Calculated properties

- TlSrLaBr6 (P-31c): r²SCAN+rVV10 energy offset between the first and second valence bands 0.37 eV
- monoclinic potassium hexafluorogallate (K<sub>3</sub>GaF<sub>6</sub>) (#14): r2SCAN energy offset between the first and second valence bands 0.00 eV
- monoclinic Li<sub>5</sub>SbO<sub>4</sub> (#11): r2SCAN energy offset between the first and second valence bands 0.27 eV
- triclinic C<sub>14</sub>H<sub>8</sub>O<sub>2</sub>N<sub>2</sub>Br<sub>2</sub> (#2): r²SCAN+rVV10 energy offset between the first and second valence bands 0.19 eV
- tetragonal K<sub>4</sub>GaCl<sub>5</sub> (#87): r²SCAN+rVV10 energy offset between the first and second valence bands 1.71 eV
- hexagonal cesium auride oxide (Cs<sub>3</sub>AuO) (#194): r²SCAN+rVV10 energy offset between the first and second valence bands 0.00 eV
- trigonal lead germanate (Pb<sub>5</sub>Ge<sub>3</sub>O<sub>11</sub>) (#143): r2SCAN energy offset between the first and second valence bands 0.50 eV
- tetragonal LiLa<sub>2</sub>AgO<sub>2</sub>Se<sub>2</sub> (#115): r2SCAN energy offset between the first and second valence bands 0.00 eV